Calculations on triclinic LiCa2ICl3F [P-1, no. 2] with r2SCAN+rVV10 yield a rigidity modulus of 5 GPa and an elastic modulus (E) of 14 GPa. With r2SCAN+rVV10, we obtain for a (010)-oriented orthorhombic Li3SbSe4 surface [Pmn2_1, no. 31] a surface energy per unit area of 0.3 J/m². With HSE06, we obtain for hexagonal Sr2MgCdAs2Se [P6_3mc, no. 186] a calculated Eg of 1.7 eV. Calculations on Ag3(SO4)4 [P-1] with HSE06 yield a calculated direct band gap of 1.73 eV. Calculations on hexagonal CsTi3Sb4Te [P6/mmm, no. 191] with r2SCAN+rVV10 yield a Wulff-shape surface energy Σγ_hkl A_hkl/ΣA_hkl of 0.49 J/m², a fractional area of the dominant set of symmetry-equivalent faces on the Wulff polyhedron of 54 %, an equilibrium morphology flatness of 2.37, an elongation of the crystal's equilibrium form of 1, a sphericity (Wulff construction) of 0.82 and an E_f of a 5 nm nanoparticle of -0.448 eV/atom. With HSE06, we obtain for monoclinic Cs2Cu2ThS4 [C2/m, no. 12] a net spin moment of 0.0 Bohr magnetons per atom. Calculations on rhombohedral Gd2O3 [R-3c, no. 167] with r²SCAN yield a ρ_calc of 7.87 g cm⁻³, a formation energy with respect to competing phases of 49 meV atom⁻¹ and a cohesive energy Ec of 6.99 eV/atom. In the lab, Gd2O3 (Ia-3) shows a density of 7.61 g/cm³. With HSE06, we obtain for monoclinic Ba15Sc16Ir4O45 [C2/m, no. 12] a calculated Eg of 3.2 eV. With r²SCAN, we obtain for trigonal EuAl35ON35 [P3m1, no. 156] a rigidity modulus of 122 GPa and an elastic modulus (E) of 305 GPa. With r²SCAN, we obtain for a neutral Mg vacancy in Mg2NiIr2Si [Cmcm] a total magnetic moment change ΔM upon vacancy formation of 0.00 μB. Calculations on tetragonal Th2O3Te [P4/nmm, no. 129] (compare: mixture) with GGA-PBEsol yield a V0 (PBEsol) of 17.71 Å³ per atom and an E_form at the PBEsol level of -3.304 eV/atom. Calculations on Mg16Zr7SbO32 [P2/m] with r²SCAN yield an average volume per atom of 13 Å³ per atom. With r2SCAN+rVV10, we obtain for tetragonal Al4BiSb3 [I-42m, no. 121] a ρ_calc of 4.75 g cm⁻³, a formation energy with respect to competing phases of 9 meV atom⁻¹ and a cohesive energy Ec of 3.40 eV/atom. Calculations on monoclinic CsPdBi [P2_1/m, no. 11] with rev-vdW-DF2 yield an interlayer slip barrier per unit area of 5.60 meV Å⁻² and an interlayer sliding barrier (at the harder gap if there are two) of 5.60 meV Å⁻². Calculations on monoclinic Sr3MoO6 [P2_1/c, no. 14] with HSE06 yield a calculated Eg of 3.7 eV. Calculations on Ba3Zr2O7 [I4/mmm] with QSGW with the vertex yield a bandgap Eg (QSGW + vertex) of 6.12 eV and a smallest direct gap in vertex-corrected quasiparticle self-consistent GW of 6.37 eV.